At the GFN1-xTB (tight binding) level, B1 gallium nitride shows a shear modulus (Hill average) of 65.77 GPa, a Young's modulus (Hill average) of 165.7 GPa, an elastic constant C11 of 209.8 GPa, an elastic constant C12 of 67.77 GPa, an elastic constant C44 of 62.50 GPa and a Poisson's ratio (Hill average) of 0.260. Experiment gives GaN (P63mc) a shear modulus of 118 GPa, a Young's modulus of 323 GPa (single crystal, 298 K) and a Poisson's ratio of 0.23 (biaxial strain, survey of literature data, x-ray lattice strain).